Computed values

crystal & symmetry & functional & energy of formation [eV/atom] & measured \\
\hline
PbSO3 & Pnma & r2SCAN & -1.40 & formation enthalpy -657 kJ/mol (298.15 K) \\
Mn7Fe & Im-3m & r2SCAN & 0.05 & - \\
Tl2SeS & Fmmm & r2SCAN & -0.35 & - \\
In2Si2O7 & C2/m & HSE06 & -2.35 & - \\
Fe3AlGe & R-3m & r2SCAN & -0.07 & - \\
magnesium orthostannate (Mg2SnO4) & Pbam & HSE06 & -2.29 & - \\
HoZrPt6 & P4/mmm & r2SCAN & -1.15 & - \\
Bi3AsTe2 & C2/c & r2SCAN+rVV10 & -0.05 & - \\